DFT results

When KCuMnS2 in I-4m2 is calculated with GGA-PBEsol, the wavenumber of the lowest-lying optical phonon at the Brillouin zone centre (negative if imaginary) is 86.64 cm⁻¹.